Simulation summary

amorphous phase of InGaZnO₄ (3 K/ps quench), O atom (neighbours In at 2.02 Å (which has 5 O), In at 2.05 Å (5 O), In at 2.17 Å (5 O); 2.24 Å from the defect) at an O vacancy (charge +2; the missing O was bonded to 3 In; nearest metals In at 2.3 Å, In at 2.6 Å, In at 2.7 Å, Ga at 2.8 Å and Ga at 3.1 Å) / r2SCAN ΔSCF (remark: not checked against measurements; a learned potential made the glass; without the cell's charged background, about 0.2 eV higher per unit of positive charge) / ΔBE(O 1s) relative to the O mean in the defect-free film: -0.11 eV